compound	system	functional	remark	reactive chemisorption energy, gas-phase reference (negative = exothermic) [eV]
Si<sub>2</sub>H<sub>6</sub> on a Si(100)-(2×1) slab whose dimer atoms each carry one Cl	coverage 0.85 per nm², reacted: split into SiH3Cl (with Cl from the surface, unbound) and SiH3 (on Si), 1 Si-Si bond opened	rev-vdW-DF2//r2SCAN+rVV10	not checked against measurements; other products may be lower	-0.46
HfI4 adsorbed on dried amorphous SiO2, with strained, exposed Si and 1.4 free OH per nm²	coverage 0.69 per nm², reacted: its Hf on 1 O, 1 of its I on 1 Si, inserted into a surface bond, and in the surface 1 Si-O bond opened	r2SCAN+rVV10	this method missed its lab check; one small patch, and a learned potential made the glass; the surface is metastable, as it has a lower form; other products may be lower	-1.40